DFT-r2SCAN predicts that gallium on the silicon site (site 4 of 6) in Si$_2$CGe (space group Cm) (with 16.7% gallium) has a density of states within about 0.4 eV of the Fermi energy of 0.124 states/eV per atom.